Calculated properties

Crystal, Symmetry, Case, Theory, Result
Sn5SiGe6, #1, "point defect Ga_Sn (next to 3 Ge and 1 Sn), substitution level 1/10", r2SCAN, electronic DOS in a window of about ±0.4 eV centered on the Fermi energy 0.148 states/eV per atom
Sc2GeTe, R3m, -, r2SCAN, electronic DOS in a window of about ±0.4 eV centered on the Fermi energy 0.262 states/eV per atom
Zr4Sr3BaO12, #6, "point defect Va_O^{×} (site 1 of 8), 40-atom host supercell", r2SCAN+rVV10, calculated largest gap near E_F 3.356 eV; calculated electronic gap between occupied and empty levels 0.761 eV
Ga2Pd8Ge, #71, -, r2SCAN, cell parameter a 4.093 Å; b 7.044 Å; c-axis length 11.46 Å; ρ_calc 10.69 g/cm^3; mean distance to the closest neighbouring atom 2.573 Å; closest atom–atom distance 2.548 Å
Sc2C3N6, #12, -, MACE-MPA-0 (machine-learned potential), elastic-constant Debye temperature T_D 640.9 K
L12 Pt3V, -, "point defect Mg_Pt, 16.7% Mg-doped", PBEsol+DMFT, largest long-lived d-shell local moment in the paramagnetic state 2.028 Bohr magnetons; maximum equal-time d-shell moment 2.580 Bohr magnetons
Zr4CoGa, P4/mcc, "neutral Co vacancy, 24-atom cell, from the pure elements", PET-OMat-S (machine-learned potential), defect formation energy 2.04 eV
ZnCuPd3, #63, -, PBEsol, lowest zone-center optical phonon frequency (negative if imaginary) 102.8 cm^-1